Computed values

Compound, Space group, Functional, Total magnetic moment per atom [μB per atom]
trivanadium tetrasulfide (V3S4), P6_3/m, r2SCAN, 0.0